{"compound": "SmBrClF", "space_group": "R3m", "method": "r2SCAN+rVV10", "valence-band hole effective mass within the ab plane [m₀]": 2.5, "m*h,∥c [m₀]": 1.3}